Formula; Case; Functional; Remark; net spin magnetization summed over all N sites [electrons]; net spin magnetization summed over all O sites [electrons]; net spin magnetization summed over all P sites [electrons]; net spin magnetization summed over all Si sites [electrons]
sinoite (Si2N2O); P_{Si}–P_{Si} center, q = +1, S = 1/2, approximately C1 symmetry; r²SCAN on HSE06 geometries; this charge is never the stable one; 0.29; 0.19; 0.48; 0.04